Computed values

Pt$_3$CuAl$_2$ intermetallic (P3m1) by WC -> calculated electronic band gap 0.00 eV
CrAsS$_2$ (C2/m) by r2SCAN -> density of states within about 0.4 eV of the Fermi energy 0.233 states/eV per atom, highest spin moment of any atom 2.789 μB